At the RPBE//rev-vdW-DF2 level, the dissociation of adsorbed CCHCHCHCHC into adsorbed CCHCHCHCC and H on N-precovered Ir(111) (3.9 N atoms per nm²) (1.03 nm² cell) shows a transition-state energy relative to the separately adsorbed products of 1.18 eV and a ΔE$_{TS}$ relative to the clean surface (gas-phase reference for both) of 1.05 eV.
According to r²SCAN+rVV10//rev-vdW-DF2, bond cleavage in SiH$_{2}$Cl$_{2}$* giving SiH$_{2}$Cl* + Cl* on Si-terminated C54-TiSi$_{2}$(111) after preadsorption of 5.9 I atoms nm⁻² (1.36 nm² cell) (remark: the same calculation in rev-vdW-DF2 missed its lab check on clean surfaces' barriers; the surface itself rearranges; the layer has a lower arrangement that the search missed; counts from the reactant's rearranged layer; the saddle is mainly another motion than the bond's breaking) has a transition-state energy relative to the separately adsorbed products of 1.05 eV.